{"formula": "Pd7PbAs2", "sg": "I4/mmm", "xc": "PET-OMat-S (machine-learned potential)", "softest optical mode frequency at q = 0 (negative if unstable) [cm^-1]": 56.32}
{"formula": "C3H9ClSi", "sg": "P21/m", "case": "biaxially strained by +2% in the (100) plane", "xc": "r2SCAN+D3(BJ)", "remark": "doubtful", "directional harmonic mean hole mass ⟨1/mh*⟩⁻¹ [m_0]": 2.227}
{"formula": "ScMg5", "sg": "Cm", "case": "at 1 GPa", "xc": "r2SCAN", "volume [Å3/atom]": 22.4}
{"formula": "HfZr2Rh3", "sg": "Immm", "xc": "OFR2", "N(E) within ~0.2 eV of EF [states/eV per atom]": 0.457}
{"formula": "RuAuP", "sg": "F-43m", "xc": "PBEsol", "softest optical mode frequency at q = 0 (negative if unstable) [cm^-1]": 182.5}
{"formula": "C6H10N22O4", "sg": "P-1", "xc": "HSE12s", "calculated band gap [eV]": 4.05}
{"formula": "Ba5SrLa2In8", "sg": "I4/mmm", "case": "biaxially strained by -1% in the (100) plane", "xc": "r2SCAN", "N(E) within ~0.4 eV of EF [states/eV per atom]": 0.630, "strain energy [meV/atom]": 1.780, "average in-plane normal stress (+ tensile, − compressive) [GPa]": -0.783}
{"formula": "NbCu7", "sg": "Fm-3m", "xc": "LDA", "calculated band gap [eV]": 0.00}